Q: What does r²SCAN+rVV10 give for Li₂O₄SnZn [#82]?
A: The total magnetic moment per atom is 0.00 μ_B/atom.